First-principles data

DFT-LDA run on M'-yttrium orthotantalate, neutral native Ta interstitial (Taᵢ), 24-atom cell, from the pure elements (remark: doubtful: it includes the strain energy of another functional's geometry) finished: formation energy = 3.1 eV
DFT (PBE) run on D03 Co₃Fe finished: formation energy = 0.0 eV per atom
DFT (PBEsol) run on tetragonal osmium(IV) oxide (OsO₂) (P4₂/mnm, no. 136), (100)-oriented surface, 6.7 Å film finished: density of states within about 0.2 eV of the Fermi level = 0.641 states/eV per atom
DFT-LDA run on cubic ZnCu₂Zr₃ (Fd-3m, no. 227) finished: density of states within about 0.4 eV of the Fermi level = 1.004 states/eV per atom